Formula & Case & Method & Remark & Fermi level, counted upwards from the conduction band minimum, at which the ion takes two electrons and parts into a neutral O vacancy and a distant ion (charge +1) [eV] \\
\hline
substitutional F at the O site in low-density amorphous InGaZnO$_4$ (ρ = 5.53 g/cm³) & at an O site originally bonded to Zn at 1.82 Å, Ga at 1.90 Å, In at 2.21 Å, In at 2.49 Å & hybrid DFT (HSE06) & a learned potential made the glass; not checked against measurements; one site in one model & 0.27 \\